{"formula": "Ru(0001)/w-Al0.67Sc0.33N(0001)/Ru(0001) junction in short circuit", "case": "8 cation planes thick, ordered alloy with zigzag chains of the rarer cation, hcp Ru strained to fit the film, abrupt single-domain model, with 2/3 N added for each outermost cation at its top interface, at the top electrode", "xc": "LDA on r²SCAN+rVV10 geometries", "remark": "the same calculation in r2SCAN+rVV10 missed its lab check; includes any change in the interface's bonding", "change in the electron barrier on polarization switching (pointing away from the electrode minus toward it) [eV]": 0.25}
{"formula": "the second transition state in the aqueous cleavage of the Si-O bond of Si(CH3)(OH)2-OSiH3 (a cluster model of a low-k organosilicate) by HF2⁻", "case": "6 further explicit waters, etchant at 1 mol/L, associative path; at this point: Si-O breaks and H transfer", "xc": "B3LYP-D4/C-PCM", "Si-O distance (bond to the leaving group) [Å]": 2.051, "magnitude of the imaginary frequency [cm-1]": 677}
{"formula": "diamond cubic Si", "sg": "Fd-3m", "case": "In on Si's site next to interstitial Co, charge 0, spin 1, about C3v symmetry, nucleus: In with 4 Si at 2.47 to 2.59 Å and 1 Co at 2.57 Å, part of the defect, 2.57 Å from the atom with the most spin", "xc": "PBEsol on HSE06 geometries", "remark": "the isotropic part lacks core polarization", "isotropic ¹¹⁵In hyperfine coupling a [MHz]": -24.0, "axial ¹¹⁵In hyperfine coupling b (A∥ = a + 2b) [MHz]": -18.6}
{"formula": "β-gallium oxide", "case": "Be–Li defect pair (Be_Ga–Li_i), charge 0, at a 4-fold site of Ga, Cs symmetry, local vibrational mode: the 2nd highest of 2, shared by the defect's Li and Be", "xc": "RPBE at r²SCAN's lattice", "remark": "its lab check passed, but had no case like this", "harmonic wavenumber [cm-1]": 916}
{"formula": "β-phase Si3N4 (0001) surface with areal densities of 6.0 NH2/nm² and 6.0 NH/nm²", "case": "band of the Hf-N stretch of NH2 bonded to Hf (the higher in wavenumber of 2 such; one mode per cell) at the reacting site after the step N-HfCl2(NH2)* + NH3 → N-HfCl(NH2)2* + HCl (earlier: HfCl4 binds at N-H and loses Cl as HCl, then NH3 replaces the grafted group's Cl with NH2, releasing HCl), cell covering 1.5 square nanometres", "xc": "PBEsol", "remark": "such values missed their lab check in r2SCAN+rVV10; the product may have lower forms; less sure, as it couples to atoms that were held", "harmonic wavenumber [cm-1]": 535}
{"formula": "aqueous cleavage of the Si-B bond of SiH2(OH)-BH3⁻ (a cluster model of boron-doped silicon) by water (helped by H3PO4)", "case": "adduct-free direct pathway, 1 M etchant, 3 added explicit waters", "xc": "ωB97M-V/SMD//B3LYP-D4", "remark": "this method missed its lab check", "Gibbs energy barrier at 25 °C (largest rise from the reactants or any minimum reached first) [kJ/mol]": 79.8, "log10 of the Eyring rate per bond in s⁻¹ (25 °C, 1 mol/L of etchant)": -1.2, "log10 of the second-order Eyring rate constant per bond in L mol⁻¹ s⁻¹ (25 °C, dilute limit)": -1.2}
{"formula": "rutile-phase TiO2(110) without adsorbates", "case": "reaction AlMe3 → AlMe2* + Me* (dissociative adsorption), cell cross-section 1.15 nm² parallel to the surface", "xc": "r²SCAN+rVV10", "remark": "sensitive to the slab's thickness", "Bader charge of the reacting Ti atom at the transition state [e]": 2.33, "Bader charge of the reacting O atom at the transition state [e]": -1.40, "Bader charge of the reacting Al atom at the transition state [e]": 2.44, "Bader charge of the reacting C atom at the transition state [e]": -0.75}
{"formula": "reaction Al(N(CH3)2)2(dmap)* → Al(N(CH3)2)2* + dmap* on Al/Cu-terminated η2-CuAl(001) (axes b < c < a)", "case": "dmap: 1-dimethylamino-2-propoxide", "xc": "RPBE//rev-vdW-DF2", "remark": "this method puts whole depositions too far uphill", "reaction energy (each species adsorbed separately) [eV]": -0.24}